First-principles data

Co2Pt2NiAl [#12] | hybrid DFT (HSE06) | D(E) averaged from about 0.2 eV below to about 0.2 eV above E_F 0.317 states/eV per atom | spin polarization near the Fermi level -29.69 % | maximum local spin moment 2.107 Bohr magnetons